Computed values

At the PBEsol ΔSCF on r²SCAN+rVV10 geometries level, a C atom (in C5H5MgO3; bonded to H and 2 C; C-C 1.34 to 1.47 Å) of the adsorbed product of the step O-Mg(C5H5)* + O3 → O-Mg(C5H5O3)* (earlier: MgCp2 binds at O-H and loses Cp as CpH) on α-cristobalite SiO$_{2}$ (101) with silanol number α$_{OH}$ = 4.9 nm⁻² (single silanols) (surface coverage 0.61 nm⁻²) (remark: not checked against measurements; the product may have lower forms) shows a ΔBE(C 1s) vs. C bonded to H, 2 C and Mg in MgCp2(g) of -0.58 eV.